When triclinic TiV3O8 in P1 is calculated with r²SCAN, the lattice constant a is 3.696 Å, the cell parameter along the b axis is 6.283 Å and the c lattice constant is 6.443 Å.

When Zr_Hf in tetragonal Hf4GeSi in P4/mcc (substituted fraction x = 1/16) is calculated with r2SCAN+SOC (remark: doubtful: it includes the strain energy of another functional's geometry), the energy of substitution is -0.09 eV.

We ran PBEsol on the (001) facet of inverse trirutile Cr2TeO6 (4.6 Å thick layer) (remark: doubtful) and found that its surface energy σ is 1.80 J m⁻².

We ran HSE06 on a neutral Ca vacancy (site 2 of 2) in SrCa2YPd in P4/mmm (30-atom cell) and found that its average DOS within approximately ±0.4 eV of the Fermi level is 0.758 states/eV per atom.

We ran HSE12s on the (10-10) surface of Ti6In2N in P-3m1 (15.3 Å film) and found that its theoretical band gap is 0.00 eV.

We ran HSE06 on monoclinic CaP4 in P2_1/c and found that its theoretical E_g (direct) is 1.718 eV and its m_h* (harmonic average over directions) is 0.593 mₑ.

When neutral V_B (site 2 of 5) in monoclinic InB5P3As3 in Cm (supercell size: 36 atoms, reference: pure elements) is calculated with TPSS (remark: doubtful: it includes the strain energy of another functional's geometry), the formation enthalpy is -0.30 eV.

We ran HSE06 on orthorhombic FeCo10Ni in Pmm2 (remark: doubtful: the cell isn't fully relaxed) and found that its V/N is 11.8 Å3/atom.

When neutral V_Ga (5-fold site) in orthorhombic La2Pd4Ga3Si in C222 (supercell size: 30 atoms) is calculated with r²SCAN, the mean radial shift ⟨Δr⟩ of the defect's first neighbours (negative if inward) is -0.121 Å and the maximum atomic displacement in the host lattice is 0.301 Å.

When tetragonal LaPdGeN in P4/nmm is calculated with LDA, the average DOS within approximately ±0.2 eV of the Fermi level is 0.405 states/eV per atom.

We ran r2SCAN+rVV10 on a sheet of Sn2SSe3 in R-3m (2 layers) and found that its electron affinity (EA) is 5.50 eV.

We ran mBEEF on Mo_Sn in rutile tin dioxide (substituted fraction x = 1/8) (remark: doubtful: it includes the strain energy of another functional's geometry) and found that its energy of substitution is -0.06 eV.

When P_As in orthorhombic La2Pt3As in Fmmm (substituted fraction x = 1/6) is calculated with HSE06, the energy of substitution is -0.33 eV.

We ran PBEsol on neutral V_Fe in hexagonal Zr2Fe3Ni in P6_3/mmc (supercell size: 36 atoms) (remark: doubtful: a label or description may not fit the structure that was computed) and found that its mean radial shift ⟨Δr⟩ of the defect's first neighbours (negative if inward) is -0.010 Å.

We ran r2SCAN+SOC on neutral La_i in triclinic La6Ge2Te3S in P-1 (supercell size: 36 atoms, reference: pure elements) (remark: doubtful: it includes the strain energy of another functional's geometry) and found that its formation enthalpy is 3.52 eV.

When the (110) facet of monoclinic Cu2Ge3O8 in C2/m (9.7 Å thick layer) is calculated with PBEsol (remark: not the ground state), the ionization potential is 6.46 eV.

When monoclinic Au8Ga3Sn2 in C2/m is calculated with PBEsol (remark: without LO-TO splitting), the ω_max(Γ) is 229 cm-1.

We ran r²SCAN on neutral Li_i in rhombohedral potassium hexachlorocadmate in R-3c (supercell size: 44 atoms) (remark: doubtful: the moment doesn't fit the electron count, so bands are partly filled on this k-mesh) and found that its total spin moment m_s of the cell is 0.750 Bohr magnetons and its maximum local spin moment is 0.142 Bohr magnetons.

When a slab cut parallel to the (11-20) plane of CsReCl6 (around 14 Å in thickness, indices relative to the ordered structure's axes, outermost Cl exchanged for I) is calculated with r²SCAN, the net magnetization is 0.25 μ_B/atom.

When the (010) facet of monoclinic strontium tungstate in P2/c (11.6 Å thick layer) is calculated with HSE06 (remark: doubtful: it includes the strain energy of another functional's geometry), the surface energy σ is 0.38 J m⁻².

We ran MS1 on neutral V_Ni (site 1 of 2) in tetragonal Mg5CuNi2O8 in P4/mmm (supercell size: 32 atoms, reference: pure elements) (remark: doubtful: it includes the strain energy of another functional's geometry) and found that its formation enthalpy is 1.16 eV.

When the (001) facet of orthorhombic Pd6NiIn5 in Immm (19.4 Å thick layer) is calculated with r²SCAN, the work function Φ is 4.42 eV.

When neutral C_i in tetragonal Ba2Au3Zn4Sn in P-4m2 (supercell size: 30 atoms) is calculated with r²SCAN, the average DOS within approximately ±0.4 eV of the Fermi level is 0.405 states/eV per atom.

We ran LDA on monoclinic MgYRh2SnSi in C2/m and found that its average DOS within approximately ±0.4 eV of the Fermi level is 0.479 states/eV per atom.